Calculations on the (110) surface of RuPtNi2Al4 in P4mm (10.6 Å film) with r²SCAN yield an average nearest-neighbor distance ⟨dNN⟩ of 2.482 Å, a geometric slab thickness excluding atomic radii of 8.700 Å and a shortest interatomic distance of 2.377 Å.

Calculations on the (110) face of CuZnAs in F4̄3m (10.1 Å thin film) with r²SCAN yield an average nearest-neighbor distance ⟨dNN⟩ of 2.434 Å, a geometric slab thickness excluding atomic radii of 8.678 Å and a shortest interatomic distance of 2.352 Å.

With r²SCAN, we obtain for the (100) face of Ni₇GaAs₂ in I4/mmm (7.2 Å thin film) an average nearest-neighbor distance ⟨dNN⟩ of 2.321 Å and a shortest interatomic distance of 2.281 Å.

With r²SCAN, we obtain for the (010) face of Ca₃PdNi in P2₁/m (6.2 Å thin film) an average nearest-neighbor distance ⟨dNN⟩ of 2.699 Å, a geometric slab thickness excluding atomic radii of 5.883 Å and a shortest interatomic distance of 2.222 Å.

Calculations on the (100) face of Sr₂Pt₄Si₃ in I4̄m2 (4.1 Å thin film) with r²SCAN yield an average nearest-neighbor distance ⟨dNN⟩ of 2.494 Å, a geometric slab thickness excluding atomic radii of 3.327 Å and a shortest interatomic distance of 2.316 Å.

With r²SCAN, we obtain for the (100) face of Mn₂Fe₅ in P1̄ (8.7 Å thin film) an average nearest-neighbor distance ⟨dNN⟩ of 2.495 Å, a geometric slab thickness excluding atomic radii of 8.616 Å and a shortest interatomic distance of 2.413 Å.

Calculations on the (101) surface of Sc3PdGa2 in P4/mmm (6.3 Å film) with r²SCAN yield an average nearest-neighbor distance ⟨dNN⟩ of 2.674 Å, a geometric slab thickness excluding atomic radii of 5.397 Å and a shortest interatomic distance of 2.545 Å.

Calculations on the (001) face of IrPTe in P2₁3 (9.0 Å thin film) with HSE06 yield an average nearest-neighbor distance ⟨dNN⟩ of 2.378 Å, a geometric slab thickness excluding atomic radii of 7.620 Å and a shortest interatomic distance of 2.275 Å.

With PBEsol, we obtain for a (110)-cut slab of ScSbSe (around 11 Å in thickness, indices relative to the ordered structure's axes, outermost Sc exchanged for Al) an average nearest-neighbor distance ⟨dNN⟩ of 2.662 Å, a vertical distance between the top and bottom atoms of 8.347 Å and a substituent–host nearest-neighbor distance in the film of 2.481 Å.

With r²SCAN, we obtain for the (110) face of ordered TiGe₀.₅Si₁.₅ in Pmm2 (9.0 Å thin film) an average nearest-neighbor distance ⟨dNN⟩ of 2.579 Å, a geometric slab thickness excluding atomic radii of 6.950 Å and a shortest interatomic distance of 2.442 Å.

With r²SCAN, we obtain for the (110) face of HfCu₂In in Fm3̄m (4.5 Å thin film) an average nearest-neighbor distance ⟨dNN⟩ of 2.713 Å, a geometric slab thickness excluding atomic radii of 2.807 Å and a shortest interatomic distance of 2.646 Å.

With PBEsol, we obtain for the (001) face of MgTbNi in Cmcm (9.9 Å thin film) an average nearest-neighbor distance ⟨dNN⟩ of 2.612 Å, a geometric slab thickness excluding atomic radii of 8.149 Å and a shortest interatomic distance of 2.428 Å.

With r²SCAN, we obtain for the (110) face of FeNiZn₂ in P4/mmm (7.4 Å thin film) an average nearest-neighbor distance ⟨dNN⟩ of 2.460 Å, a geometric slab thickness excluding atomic radii of 5.669 Å and a shortest interatomic distance of 2.426 Å.

With r²SCAN, we obtain for the (100) face of SrIr₂In₂ in I4/mmm (9.0 Å thin film) an average nearest-neighbor distance ⟨dNN⟩ of 2.682 Å, a geometric slab thickness excluding atomic radii of 6.988 Å and a shortest interatomic distance of 2.397 Å.

With r²SCAN, we obtain for the (100) face of Pd₈Au₂Te in C2/m (6.9 Å thin film) an average nearest-neighbor distance ⟨dNN⟩ of 2.692 Å, a geometric slab thickness excluding atomic radii of 5.864 Å and a shortest interatomic distance of 2.593 Å.

Calculations on the (001) surface of AuSn3Sb in P21/c (5.9 Å film) with r²SCAN yield an average nearest-neighbor distance ⟨dNN⟩ of 2.855 Å, a geometric slab thickness excluding atomic radii of 4.068 Å and a shortest interatomic distance of 2.751 Å.

With HSE06, we obtain for the (100) surface of Ba2CdSb2 in Cmc21 (4.9 Å film) an average nearest-neighbor distance ⟨dNN⟩ of 3.010 Å, a geometric slab thickness excluding atomic radii of 7.379 Å and a shortest interatomic distance of 2.812 Å.

Calculations on a sheet of ScHfTe4 in P2/m (2 layers) with r2SCAN+D3(BJ) yield an average nearest-neighbor distance ⟨dNN⟩ of 2.872 Å, a vertical distance between the top and bottom atoms of 10.09 Å and a mean layer spacing of 6.603 Å.

With r²SCAN, we obtain for the (110) surface of Sr2Au2Bi in Cmmm (4.5 Å film) an average nearest-neighbor distance ⟨dNN⟩ of 3.188 Å, a geometric slab thickness excluding atomic radii of 2.786 Å and a shortest interatomic distance of 3.145 Å.

Calculations on the (100) face of SrLa₂S₂F₄ in I4/mmm (8.0 Å thin film) with HSE06 yield an average nearest-neighbor distance ⟨dNN⟩ of 2.488 Å, a geometric slab thickness excluding atomic radii of 7.925 Å and a shortest interatomic distance of 2.380 Å.

With r²SCAN, we obtain for the (110) face of Zr₅Ru₄Cu in P4/mmm (6.8 Å thin film) an average nearest-neighbor distance ⟨dNN⟩ of 2.724 Å, a geometric slab thickness excluding atomic radii of 4.702 Å and a shortest interatomic distance of 2.621 Å.

With HSE06, we obtain for the (010) face of ordered Mg₀.₅Hg₀.₅S in Cm (6.2 Å thin film) an average nearest-neighbor distance ⟨dNN⟩ of 2.421 Å, a geometric slab thickness excluding atomic radii of 4.446 Å and a shortest interatomic distance of 2.366 Å.

With r²SCAN, we obtain for the (100) surface of Cr3Rh4 in I4/mmm (5.3 Å film) (remark: doubtful: the cells may differ in a second way, such as a distortion that only some of them made, so their differences needn't come from the stated change) an average nearest-neighbor distance ⟨dNN⟩ of 2.304 Å, a geometric slab thickness excluding atomic radii of 5.306 Å and a shortest interatomic distance of 2.038 Å.

Calculations on the (10-10) surface of CaZnO2 in P3121 (6.3 Å film) with HSE06 yield an average nearest-neighbor distance ⟨dNN⟩ of 1.954 Å, a geometric slab thickness excluding atomic radii of 4.924 Å and a shortest interatomic distance of 1.815 Å.

Calculations on a (0001)-cut slab of TaCo₂Ni (around 12 Å in thickness, indices relative to the ordered structure's axes, outermost Co exchanged for Ir) with PBEsol yield an average nearest-neighbor distance ⟨dNN⟩ of 2.500 Å, a vertical distance between the top and bottom atoms of 10.53 Å and a substituent–host nearest-neighbor distance in the film of 2.556 Å.

Calculations on the (001) face of CsInBr₂ in C2/c (16.7 Å thin film) with PBEsol yield an average nearest-neighbor distance ⟨dNN⟩ of 3.092 Å, a geometric slab thickness excluding atomic radii of 13.63 Å and a shortest interatomic distance of 2.879 Å.

Calculations on the (110) face of CsYHgSe₃ in Cmcm (8.1 Å thin film) with HSE06 yield an average nearest-neighbor distance ⟨dNN⟩ of 2.795 Å, a geometric slab thickness excluding atomic radii of 7.745 Å and a shortest interatomic distance of 2.463 Å.

With HSE06, we obtain for the (11-20) surface of Cs2KI3 in P-3m1 (10.5 Å film) an average nearest-neighbor distance ⟨dNN⟩ of 3.633 Å, a geometric slab thickness excluding atomic radii of 8.336 Å and a shortest interatomic distance of 3.435 Å.

With r²SCAN, we obtain for the (101̄0) face of CaAs in P6̄2m (18.0 Å thin film) an average nearest-neighbor distance ⟨dNN⟩ of 2.785 Å, a geometric slab thickness excluding atomic radii of 15.85 Å and a shortest interatomic distance of 2.479 Å.

With r²SCAN, we obtain for the (001) face of molybdenum borocarbide (Mo₂BC) in Cmcm (9.1 Å thin film) an average nearest-neighbor distance ⟨dNN⟩ of 1.992 Å, a geometric slab thickness excluding atomic radii of 7.952 Å and a shortest interatomic distance of 1.758 Å.

With HSE06, we obtain for the (001) face of stishovite (silicon dioxide) in P4₂/mnm (9.4 Å thin film) an average nearest-neighbor distance ⟨dNN⟩ of 1.708 Å, a geometric slab thickness excluding atomic radii of 8.219 Å and a shortest interatomic distance of 1.652 Å.

With r²SCAN, we obtain for the (0001) surface of Ni3Sn-type La3Al in P63/mmc (8.1 Å film) an average nearest-neighbor distance ⟨dNN⟩ of 3.264 Å, a geometric slab thickness excluding atomic radii of 5.423 Å and a shortest interatomic distance of 3.250 Å.